Calculated properties

[r2SCAN+D3(BJ)] CSe2 in P42/mnm, started as P41212: cell volume per atom = 30.5 Å³/atom